Computed values

Calculations on orthorhombic CuYBaTeSe2 (#63) with HSE06 with spin–orbit coupling yield a undoped Seebeck coefficient (a, 600 K) of 29 μV/K. Calculations on orthorhombic PtHgMgO4 (#74) with DFT (r2SCAN) yield a field gradient Vzz (Hg) of -28.3 ×10²¹ V/m² and a field gradient's asymmetry (Hg) of 0.31. With HSE06 with spin–orbit coupling, we obtain for electrons as charge carriers in NaCl-type LuN a Seebeck coefficient at 300 K (doping 1e+18 per cm³) of -422 μV/K, a Seebeck coefficient at 300 K (doping 1e+19 per cm³) of -230 μV/K and a Seebeck coefficient at 300 K (doping 1e+20 per cm³) of -78 μV/K. With r²SCAN+rVV10 shifted to the HSE06 gap, we obtain for monoclinic Pu2MgCs2S6 (#12) a direct absorption at 589 nm of 12 per μm. With r²SCAN+rVV10 and r²SCAN, we obtain for MgHgSn2P4 (I-4) a hole polaron mass of 0.55 m_e. With r²SCAN with HSE06 band edges, we obtain for substitutional Cl on the O site (ClO) in monoclinic NbAlO4 (#12) (4i site at (0.14, 0, 0.03), under the growth conditions most favorable for the defect) a formation energy with Fermi level at valence band top (charge +1) of -2.01 eV. Calculations on the 193Ir nuclear gamma resonance (NGR) spectrum of orthorhombic InZn2Ir2NiZr3 (#38) with DFT (r2SCAN) yield a quadrupole splitting (Ir) of 5.00 mm/s, a field gradient Vzz (Ir) of 32.2 ×10²¹ V/m² and a field gradient's asymmetry (Ir) of 0.19. With DFT (r2SCAN), we obtain for tetragonal Al4PtCo3 (#123) a field gradient Vzz (Pt) of 2.57 ×10²¹ V/m² and a field gradient's asymmetry (Pt) of 0.59. Calculations on monoclinic AlCuTeS (#9) with DFT (r2SCAN) yield a powder d of 13.8 pm/V, a largest d with pump and harmonic polarised alike of 22.7 pm/V and a Miller ratio of 0.050 pm/V. With DFT (r2SCAN), we obtain for orthorhombic Ga2PbO4 (#40) a rms displacement at 298 K (O, a) of 0.126 Å, a rms displacement at 298 K (O, b) of 0.115 Å and a rms displacement at 298 K (O, c) of 0.091 Å. With r²SCAN+rVV10, we obtain for monoclinic NpNaK2Se4 (#10) an energy above hull of 72 meV/atom. Calculations on electrons as charge carriers in hexagonal SnAuLa3S7 (#173) with r²SCAN with spin–orbit coupling yield a highest power factor over relaxation time (600 K) of 24 ×10¹⁰ W/(m K² s) and a highest power factor over relaxation time (900 K) of 25 ×10¹⁰ W/(m K² s).